{"compound": "low-density a-InGaZnO4 (ρ = 5.24 g/cm³)", "system": "O atom (bonded to 1 In, 1 Ga and 2 Zn; 2.94 Å from the defect) at an O vacancy (charge 0; the missing O was bonded to 1 In, 1 Ga and 2 Zn; nearest metals Ga at 1.5 Å, In at 1.9 Å, Zn at 2.4 Å, Zn at 2.5 Å and Zn at 3.6 Å)", "method": "HSE06 on r2SCAN geometries", "remark": "such values missed their lab check; a learned potential made the glass", "¹⁷O quadrupolar coupling constant C_Q [MHz]": 3.33}